| Formula | Symmetry | Case | Method | Remark | Result |
|---|---|---|---|---|---|
| TiRh4Al5 | P4/mmm | (110) surface, 8.3 Å film | DFT (r2SCAN) | - | DOS within ~0.2 eV of E_F 0.497 states/eV per atom |
| Au6Sn2Bi | C2/c | (001) surface, 14.0 Å film | r²SCAN+D3(BJ) | - | DOS within ~0.2 eV of E_F 0.331 states/eV per atom |
| Ni2YMgSi2(10-10) slab | P-3m1, No. 164 | slab thickness = 13.9 Å | hybrid DFT (HSE06) | - | DOS within ~0.2 eV of E_F 0.417 states/eV per atom |
| PtTa5(100) slab | Cmmm, No. 65 | slab thickness = 10.0 Å | hybrid DFT (HSE06) | - | DOS within ~0.2 eV of E_F 0.676 states/eV per atom |
| Hf2VC3 | I4/mmm | (001) surface, 13.3 Å film | r²SCAN+SOC | - | DOS within ~0.2 eV of E_F 0.289 states/eV per atom |
| Cu3Si2 | R-3m | (10-11) surface, 6.9 Å film | DFT-PBEsol | - | DOS within ~0.2 eV of E_F 0.368 states/eV per atom |
| Pd2ZrSr(110) slab | P4/mmm, No. 123 | slab thickness = 4.8 Å | HISS | doubtful | DOS within ~0.2 eV of E_F 0.501 states/eV per atom |
| MnSrSi(100) slab | P4/nmm, No. 129 | slab thickness = 7.9 Å | DFT (LDA) | - | DOS within ~0.2 eV of E_F 0.812 states/eV per atom; spin polarization near E_F 0.05 %; maximum atom-resolved spin moment 1.938 μ_B |